Computed values

formula, system, functional, remark, result
O vacancy with added NH near the interface of amorphous SiO₂ on amorphous InGaZnO₄, "z = 1.6 Å into amorphous SiO₂, with z = 0 at interface 1", hybrid DFT (HSE06), one site in one model; the passivant doesn't stay bonded at the defect; this method missed its lab check, (+2/0) charge transition level above the a-InGaZnO₄ VBM 0.11 eV
oxygen vacancy near the a-Al₂O₃/a-InGaZnO₄ interface, "z = 2.0 Å into amorphous Al₂O₃, with z = 0 at interface 1", TASK, one site in one model; one charge is only metastable; the defect moves or rebonds away from this site; a lower structure may be missing; the same calculation in HSE06 missed its lab check, (+2/+1) charge transition level above the a-InGaZnO₄ VBM 4.14 eV; (+2/0) charge transition level above the a-InGaZnO₄ VBM 2.84 eV
"C substituting for O, with H added, near the a-HfO₂/a-InGaZnO₄ interface", "z = 6.1 Å into amorphous InGaZnO₄, with z = 0 at interface 1", DFT (r2SCAN), one site in one model; one charge is only metastable; the passivant doesn't stay bonded at the defect; includes a wider rearrangement of the stack; an unsure charge correction; its depth differs with its charge; the same calculation in HSE06 missed its lab check, (+7/+5) charge transition level above the a-InGaZnO₄ VBM 2.53 eV; (+5/+4) charge transition level above the a-InGaZnO₄ VBM 3.38 eV